{"formula": "GdFe2Si2", "sg": "I4/mmm", "xc": "r²SCAN", "interband ε2 (3 eV)": 13, "interband ε2 (5 eV)": 7.6}
{"formula": "ScPtZn3", "sg": "Pm-3m", "xc": "r²SCAN", "interband ε2 (3 eV)": 9.5, "interband ε2 (5 eV)": 8.3}
{"formula": "La3YO", "sg": "Pm-3m", "xc": "r2SCAN+rVV10", "interband ε2 (0.5 eV)": 82, "interband ε2 (0.75 eV)": 49, "interband ε2 (1 eV)": 36, "interband ε2 (1.25 eV)": 29, "interband ε2 (1.5 eV)": 27, "interband ε2 (2 eV)": 17}
{"formula": "Sr2PdIn6", "sg": "P-3m1", "xc": "r²SCAN", "interband ε2 (0.5 eV)": 82, "interband ε2 (0.75 eV)": 70, "interband ε2 (1 eV)": 55, "interband ε2 (1.25 eV)": 34, "interband ε2 (1.5 eV)": 23, "interband ε2 (2 eV)": 12}
{"formula": "AgZn4Al5", "sg": "C2/m", "xc": "r²SCAN", "interband ε2 (3 eV)": 11, "interband ε2 (5 eV)": 1.7}
{"formula": "Ti2Ge", "sg": "P6_3/mmc", "xc": "r²SCAN", "interband ε2 (0.5 eV)": 86, "interband ε2 (0.75 eV)": 64, "interband ε2 (1 eV)": 44, "interband ε2 (1.25 eV)": 33, "interband ε2 (1.5 eV)": 29, "interband ε2 (2 eV)": 19}
{"formula": "Pd2Pt5Sb", "sg": "Pbam", "xc": "r²SCAN", "interband ε2 (3 eV)": 13, "interband ε2 (5 eV)": 6.4}
{"formula": "MgNiAs", "sg": "R-3m", "xc": "r²SCAN", "interband ε2 (3 eV)": 10, "interband ε2 (5 eV)": 8.8}